Simulation summary

HSE06 hybrid DFT gives Ba6MgAu [I4/mmm] (remark: without LO-TO splitting) an ω_max(Γ) of 165 cm-1. SevenNet-0 (machine-learned potential) predicts that CsInSe [P4/nmm, tetragonal] (remark: without LO-TO splitting) has an ω_max(Γ) of 121 cm-1. DFT (PBEsol) predicts that Ca₄SnGeS₆ [C2/m, monoclinic] (remark: without LO-TO splitting) has an ω_max(Γ) of 259 cm-1. MACE-MPA-0 (machine-learned potential) gives Ni₃Pb₄ [R3̄m, rhombohedral] (remark: without LO-TO splitting) an ω_max(Γ) of 167 cm-1. DFT (PBEsol) predicts that Sr₂BiI [R3̄m, rhombohedral] (remark: without LO-TO splitting) has an ω_max(Γ) of 131 cm-1. DFT (PBEsol) predicts that Sr₂CuGe [R3m, rhombohedral] (remark: without LO-TO splitting) has an ω_max(Γ) of 191 cm-1. PET-OMAD-S (machine-learned potential) gives HgZnSe2 [Pmc21] (remark: without LO-TO splitting) an ω_max(Γ) of 217 cm-1. MACE-MPA-0 (machine-learned potential) predicts that Y6ScBN8 [P2/m] (remark: without LO-TO splitting) has an ω_max(Γ) of 599 cm-1.